First-principles data

diamond cubic Si (#227), Pd_Si center, in its lowest form at each charge by HSE06 (remark: a charge isn't stable at this strain) -> strain-induced change in formation energy of the defect in charge state +2 with the Fermi level at the valence band maximum, most favourable orientation, (001) biaxial strain of -2% 151 meV, strain-induced change in formation energy of the defect in charge state +2 with the Fermi level at the valence band maximum, most favourable orientation, (001) biaxial strain of +2% 304 meV, ΔE_form (-1% strain, uniaxial stress ∥ [110], q = +2, E_F at VBM, most stable orientation) 143 meV, ΔE_form (+1% strain, uniaxial stress ∥ [110], q = +2, E_F at VBM, most stable orientation) 75 meV
CH3I adsorbed on Al/Ni-terminated NiAl(110) by rev-vdW-DF2 (remark: this method missed its lab check) -> adsorption energy, with more negative values meaning stronger binding -0.49 eV, E_form (ref. CH4(g), HI(g), H2(g)) 0.17 eV
amorphous Si3N4 with surface densities of 4.3 NH2 and 4.3 NH per nm², HfCl4 adsorbed on a full inhibitor layer of pivalic acid (bound by tBuCOOH + NH2* → C5H9O2* + NH3; 3.4 per nm²), less one molecule per cell,, 1.16 nm² cell, gas at 10 Pa by transition-state theory on rev-vdW-DF2//r2SCAN+rVV10 (remark: not checked against measurements; one patch of a glass that a learned potential made; the slab has a lower form; with estimated vibrations) -> log₁₀ of the equilibrium fractional surface coverage of the undissociated molecule at 250 °C, reactions excluded -4.7
cubic InSb (#216), (111) ISF, under 2% compressive biaxial strain in the plane, repeated every 54 Å by TASK on r2SCAN geometries (remark: not checked against measurements; a shift away from the gap comes only from the repetition) -> calculated narrowing of the energy gap E_g -0.001 eV, valence band edge shift with respect to the perfect crystal 0.008 eV, conduction band offset relative to the perfect crystal (positive upward) 0.010 eV
an isolated pair of neutral S and Bi atoms, lowest electronic state found, head-on collision, by centre-of-mass energy by scalar-relativistic Hartree-Fock (remark: not checked against measurements; lacks spin-orbit coupling, which matters here) -> r_min(E = 1 eV) 1.985 angstrom, r_min(E = 3 eV) 1.869 angstrom, r_min(E = 10 eV) 1.673 angstrom, r_min(E = 30 eV) 1.437 angstrom, r_min(E = 100 eV) 1.132 angstrom
amorphous In-Ga oxide (In:Ga = 2:1), Ga atom (neighbours O at 1.83, 1.83, 1.85 and 1.89 Å; nearest metal Ga at 3.06 Å; 2.13 Å from the defect) at an O vacancy (charge +2; the missing O was bonded to 3 In and 1 Ga; nearest metals In at 2.1 Å, Ga at 2.1 Å, In at 2.4 Å, In at 2.7 Å and Ga at 3.1 Å) by LAK on r2SCAN geometries (remark: such values missed their lab check; a learned potential made the glass; the sign means little, as η is near 1) -> quadrupole interaction constant C_Q of the ⁷¹Ga nucleus -9.1 MHz, EFG tensor asymmetry 0.95
alpha-Al2O3 (#167), Ge_i center, in the lowest form on its migration path by HSE06 (remark: a rival form or path lies close; not checked against measurements) -> relaxation volume for q = +4, E_F at the VBM 17.4 Å3, V_rel (q = +4, E_F = CBM) 50.2 Å3
gas-phase reaction Si(CH2tBu)F3 → SiF3 + CH2tBu by CCSD(T)//PBE0-D3(BJ) -> ΔH_diss(298 K) of the bond 412.5 kJ/mol
Si dangling bond (three O back bonds) near the interface of SiO2 with the polar faces of 4H-SiC, 4.6 Å into the amorphous SiO2 from interface 1, the Si face, (0001), of 4H-SiC against SiO2, total charge 0, reaction: Si• + NH3 → Si-NH2 + H by RPBE (remark: one path at one site in one model; the bonds that change differ from those named; not checked against measurements) -> E_TS − E_FS 0.32 eV
tetragonal HfO2, Ru_Hf center by HSE06 (remark: this charge state isn't settled) -> d_min(Ru–O), q = +4 1.73 angstrom, magnitude of the Ru displacement from its lattice site for defect charge +4 0.43 angstrom, d_min(Ru–O), q = +3 1.74 angstrom, magnitude of the Ru displacement from its lattice site for defect charge +3 0.24 angstrom, d_min(Ru–O), q = +2 1.80 angstrom, magnitude of the Ru displacement from its lattice site for defect charge +2 0.26 angstrom
amorphous-phase InGaZnO4, O atom (bonded to 1 In and 2 Ga; 3.27 Å from the defect) at interstitial H (charge -1; as a hydroxyl; nearest metals Ga at 2.6 Å, Zn at 2.6 Å, Zn at 2.7 Å, In at 3.0 Å and Ga at 3.2 Å) by HSE06 on r2SCAN geometries (remark: such values missed their lab check; a learned potential made the glass; it may ionize in a larger cell; metals trap two of the electrons, and in HSE06 such forms are almost never as stable as charge +1; includes a lasting rearrangement of the glass) -> ¹⁷O QCC (C_Q) 4.79 MHz
CCHCHCCHC adsorbed on C49 TiSi2(021) with Si termination (a < c < b setting) by optB88-vdW//rev-vdW-DF2 (remark: the same calculation in rev-vdW-DF2 missed its lab check) -> formation energy w.r.t. CH4(g) + H2(g) 6.93 eV
polar Pca2₁ phase of HfO2 with 3.12 cat.% Y and 3.12 cat.% Ta, stress-free, one quasi-random Hf30YTaO64 cell by HSE06 -> mean static relative permittivity at constant strain 21.2, clamped static relative permittivity along a (long axis) 18.7, ε_22^S (static) 23.0, static dielectric constant along the polar c axis at fixed strain 21.8
bare Ru(0001), (cyclopentadienyl)tris(dimethylamido)hafnium adsorbed on a full inhibitor layer of trimethoxy(propyl)silane (bound by Si(nPr)(OMe)3 → SiC6H15O3* + ½ H2; 1.9 per nm²), less one molecule per cell,, 1.57 nm² cell by optB88-vdW//r2SCAN+rVV10 (remark: not checked against measurements) -> energy of molecular adsorption, with negative values meaning bound -1.78 eV
3C-SiC (F-43m), Rh on C's site, charge +1, no free-carrier scattering, 1e20 defects/cm³ by r2SCAN + T-matrix and Boltzmann transport (remark: this method missed its lab check on dopants that give free carriers; the defect's scattering is probably a little low; may not be converged in the phonon mesh) -> κ_L (300 K, defect IFC perturbation only) 282 W/(m K)
amorphous fluorinated silicon oxide (SiOF) with 7 at.% fluorine (simulation cell Si36F8O68), reaction Si-O + H2 → Si-H + H-O of one molecule with one Si-O bond, at one 1.62 Å bond picked as typical, with the attacked Si bonded to 4 O, and the leaving O to 2 Si at an angle of 128° to the bond by r2SCAN+rVV10 (remark: not checked against measurements; the glass is a bond-switching model) -> ΔE(free molecule + empty glass → pre-reaction complex) -0.13 eV
one adsorbed Rh atom on the bare (10-10) surface of AlN, unreacted with the surface by r2SCAN+rVV10 (remark: this method missed its lab check) -> E_bind vs. free atom (> 0 if bound) 3.37 eV
wz-AlN with a cation-site Sc concentration of 16.7%, (0001) film at -1% biaxial strain, one quasi-random Al40Sc8N48 cell by r2SCAN+rVV10 (remark: not checked against measurements) -> low-frequency dielectric constant for E ⊥ c, clamped cell 8.49, ε_33^S (static) 10.51
bixbyite In2O3 (Ia-3), N on O's site next to Si on In's site, charge +3, spin 1/2, on the In site with 6 O at a mean 2.19 Å, about C1 symmetry, nucleus: Si with 4 O at 1.73 to 1.82 Å and 1 N at 1.79 Å, part of the defect, 1.79 Å from the atom with the most spin by DD-PBE0 on HSE06 geometries (remark: the isotropic part lacks core polarization) -> ²⁹Si Fermi contact term 32.6 MHz, anisotropic part b of the silicon-29 hyperfine interaction (where A∥ = a + 2b) -0.18 MHz
an isolated pair of neutral Cr and Pd atoms, lowest electronic state found, head-on collision, by centre-of-mass energy by scalar-relativistic Hartree-Fock (remark: not checked against measurements) -> r_min(E = 1 eV) 2.102 angstrom, r_min(E = 3 eV) 1.863 angstrom, r_min(E = 10 eV) 1.585 angstrom, r_min(E = 30 eV) 1.320 angstrom, r_min(E = 100 eV) 1.037 angstrom, r_min(E = 300 eV) 0.811 angstrom
O vacancy near the interface of amorphous HfO2 on monolayer MoS2, 3.1 Å into the amorphous HfO2 from interface 1, total charge +1, reaction: H in the O vacancy → the vacancy + H on a nearby anion by r2SCAN+rVV10 (remark: one path at one site in one model; the products have a lower arrangement; only H's modes are counted; not checked against measurements) -> ZPE(TS) − ZPE(initial state), H isotope -0.045 eV, ΔE_ZPE‡ (forward, D) -0.032 eV, ΔE_ZPE,rev (H) -0.149 eV, ΔZPE of the reverse barrier with deuterium -0.106 eV, zero-point energy of the products minus that of the reactants, with hydrogen 0.104 eV, ΔE_ZPE (reaction, D) 0.074 eV
the aqueous cleavage of the Si-Si bond of Si(SiH3)2(OH)-SiH3 (a cluster model of silicon) by F⁻, 3 further explicit waters, etchant at 1 mol/L, associative path by ωB97M-V/SMD//B3LYP-D4 (remark: this method missed its lab check) -> ΔE_elec of the reactant complex vs. separated reactants -47.4 kJ/mol, electronic energy of transition state 1 (silicon–fluorine bond formation) referenced to the infinitely separated reactants -27.4 kJ/mol, electronic energy change on forming the intermediate adduct from the isolated reactants -34.2 kJ/mol, electronic energy of the second transition state relative to the separated reactants (Si-Si breaks and H transfer) 9.1 kJ/mol, electronic energy change from the isolated reactants to the product complex -112.8 kJ/mol
the gas-phase dissociative electron attachment e⁻ + SiMe(vinyl) → SiMe + C2H3⁻ by ωB97M-V//ωB97X-D3(BJ) (remark: not checked against measurements) -> minimum energy thermochemically required for the reaction at 0 K 3.00 eV
an N vacancy near the interface of Si3N4 on the polar faces of Al0.25Ga0.75N, 2.3 Å into the amorphous Si3N4 from interface 2, the N face, (000-1), of Al0.25Ga0.75N against Si3N4, at a site bonded to 3 Si, Fermi level at the VBM of Al0.25Ga0.75N, against N2 molecules by r2SCAN (remark: one site in one model; the defect moves or rebonds away from this site; not converged with the cell's size; not checked against measurements) -> formation energy, charge state -1 5.00 eV, formation energy, charge state -2 9.79 eV, formation energy, charge state -3 13.35 eV
a-InGaZnO (In:Ga:Zn = 2:1:2), 91 O atoms, defect-free, quenched sample 4 by r2SCAN (remark: not checked against measurements; a learned potential made the glass) -> mean initial-state ΔE_B(O 1s) of the 6 atoms bonded to 1 In, 1 Ga and 1 Zn (vs. mean of all O) 0.00 eV, mean initial-state ΔE_B(O 1s) of the 12 atoms bonded to 1 In, 1 Ga and 2 Zn (vs. mean of all O) 0.28 eV, mean initial-state ΔE_B(O 1s) for the 6 sites with 1 In + 2 Zn coordination (zero at the mean of all O sites) -0.48 eV, mean initial-state ΔE_B(O 1s) for the 5 sites with 1 In + 3 Zn coordination (zero at the mean of all O sites) -0.17 eV
amorphous In-Ga oxide (In:Ga = 3:1), In atom (neighbours O at 2.06, 2.13, 2.16, 2.20, 2.30 and 2.32 Å; nearest metal Ga at 3.04 Å; 4.37 Å from the defect) at an O vacancy (charge +1; the missing O was bonded to 1 In and 2 Ga; nearest metals Ga at 1.7 Å, In at 2.1 Å, Ga at 2.4 Å, Ga at 2.7 Å and Ga at 3.5 Å) by LAK on r2SCAN geometries (remark: not checked against measurements; a learned potential made the glass; the isotropic part lacks core polarization; this form is never the stable one in HSE06) -> ¹¹⁵In isotropic hyperfine coupling constant 64.8 MHz, A_min(¹¹⁵In) (hyperfine principal value of smallest magnitude) 63.9 MHz, ¹¹⁵In hyperfine coupling tensor principal component (intermediate in magnitude) 64.7 MHz, principal ¹¹⁵In hyperfine coupling constant of greatest magnitude 66.0 MHz
gas-phase oxidative addition of CH3OH to PtCl2(CO) to form PtH(CH3O)Cl2(CO) by ωB97X-D3(BJ) -> Pt Hirshfeld charge (first reactant) 0.41 e, O–H interatomic distance for the bond undergoing reaction in the second reactant 0.96 angstrom, Mayer bond order of the reacting O-H bond in the second reactant 0.98, Hirshfeld charge of the oxygen atom in the second reactant -0.26 e
interfacial Zr in the Cu(111)/Ti-TiN(111) coincidence interface (Ti-terminated TiN), one solute atom per 0.66 nm², matched at 4:3 surface cells, rotated by 30°, TiN strained by -2.4% and -2.4% by r2SCAN (remark: this method missed its lab check; an idealized interface, with no sites tried inside the TiN; the conductor would break within itself first) -> effect of solute on work of separation, per solute atom, Rice-Wang (positive = cohesion-enhancing, negative = embrittling), Cu-side fracture surface carrying the solute -0.21 eV, change in work of separation per unit area (solute on the Cu fracture surface) -0.05 J/m2
amorphous In-Zn oxide (In:Zn = 1:3), O atom (bonded to 4 Zn; 3.35 Å from the defect) at an O vacancy holding one H (charge +1; as H on metal; the missing O was bonded to 1 In and 3 Zn; nearest metals Zn at 1.7 Å, In at 2.1 Å, Zn at 2.2 Å, Zn at 2.5 Å and Zn at 3.1 Å) by HSE06 on r2SCAN geometries (remark: such values missed their lab check; a learned potential made the glass) -> ¹⁷O QCC (C_Q) -2.27 MHz
reaction MoCp(CO)2(NO)* + O* → Mo(CO)2(NO)* + cyclo[CH(O)CHCHCHCH]* on Mo(111) by RPBE//rev-vdW-DF2 (remark: this method puts whole depositions too far uphill) -> energy change of the surface reaction, each species adsorbed on its own 1.00 eV
cubic ordered In0.75Al0.25As (#215), Si_As center, an ordered alloy, with the pure elements as reservoirs by HSE06 (remark: not checked against measurements) -> E_form (E_F at midgap) 1.81 eV, stable charge state q at midgap E_F -1 e, defect formation energy ΔH_D,q (q = -1, E_F = E_V) 2.33 eV
Br + Sb system (two neutral atoms in free space), lowest electronic state found, head-on collision, by centre-of-mass energy by scalar-relativistic Hartree-Fock (remark: not checked against measurements) -> r_min(E = 1000 eV) 0.678 angstrom, r_min(E = 3000 eV) 0.4769 angstrom